Simulation summary

TiCoSi (P-62m, no. 189), shear strain of +2.25% between the [11-20] and [0001] directions by LAK => electronic density of states near the Fermi level (within about 0.2 eV) 0.625 states/eV per atom
IrNiCu2 (C2/m, no. 12), under biaxial strain of -2% in the (100) plane by DFT (r2SCAN) => volume per atom 11.7 Å³/atom